DFT results

compound; symmetry; method; energy of formation [eV per atom]
Ra2DyBiO6; Fm-3m; r2SCAN+rVV10; -2.7
K3IrO2; P42/mnm; r²SCAN; -1.1
AgNiF3; R-3; r²SCAN; -1.8
RbMgBe₂F₇; R-3m, #166; r²SCAN; -3.5